First-principles data

- ordered Zr0.25Ti0.75Pd3 in P4/mmm, neutral missing Pd atom (VPd) (site 2 of 5), relative to the pure elements, supercell of 32 atoms: DFT (r2SCAN) formation enthalpy 2.26 eV
- MoPt3 in I4/mmm, neutral Pt vacancy (site 1 of 2), 36-atom cell, Pt-rich: DFT (r2SCAN) formation enthalpy 1.37 eV
- W2S3Te in Cm, sheet, 1 layer: r²SCAN+D3(BJ) (remark: doubtful) VBM depth below vacuum 6.00 eV
- Sr3Ta2TiO9 in P-3m1, N-on-O substitution (NO) (next to 2 Ta), doped with 3.7% nitrogen: HISS average DOS within approximately ±0.4 eV of the Fermi level 0.179 states/eV per atom
- Cs2Rb2OBr2 in I4/mmm, neutral Li interstitial, 35-atom cell, from the pure elements: hybrid DFT (HSE06) (remark: doubtful: it includes the strain energy of another functional's geometry) formation enthalpy 0.97 eV
- FrVTe2(001) in C2/c, 11.3 Å thick film: hybrid DFT (HSE06) highest spin moment of any atom 2.263 μ_B
- wurtzite-derived ZnSiN2, As-on-N substitution (AsN) (site 2 of 2), substitution level 1/16: hybrid DFT (HSE06) (remark: doubtful: it includes the strain energy of another functional's geometry) substitution energy E_sub 3.98 eV
- KLiCrO4 in I-4, Mo substituting for Cr, 1 in 4: HISS calculated max. energy gap near E_F 5.497 eV, calculated HOMO-LUMO gap 5.497 eV
- Co4PdNi3 in C2/m: EAM (force field) mean atomic volume 11.6 A^3/atom
- BaIr2 in P4332, Si-on-Ir substitution (SiIr), substitution level 1/16: rev-vdW-DF2 average DOS within approximately ±0.4 eV of the Fermi level 0.555 states/eV per atom
- ordered In0.8Ga0.2As(100) in I-4, 9.5 Å thick film: r²SCAN+SOC (remark: doubtful: it includes the strain energy of another functional's geometry) surface energy γ 0.87 J/m^2
- Sc2TeSe in P63/mmc, (11-20) surface, 7.8 Å film: DFT-PBEsol average DOS within approximately ±0.4 eV of the Fermi level 0.812 states/eV per atom
- TiIr2In(110) in P4/mmm, 6.3 Å thick film: hybrid DFT (HSE06) calculated E_gap 0.00 eV
- Ta6CrGa in Pm-3: MACE-MPA-0 (machine-learned potential) Poisson's ratio (Hill) 0.300, aggregate compressional wave velocity V_P 3.912 km/s, S-wave velocity of the polycrystalline material 2.093 km/s, elastic-constant Debye temperature T_D 271.2 K
- Ni4ZrTi3 in I4/mmm: DFT (r2SCAN) mean atomic volume 14.1 A^3/atom
- MnAu5Zn2 in Pbam, neutral missing Mn atom (VMn), relative to the pure elements, supercell of 32 atoms: hybrid DFT (HSE06) (remark: doubtful: it includes the strain energy of another functional's geometry) formation enthalpy 0.97 eV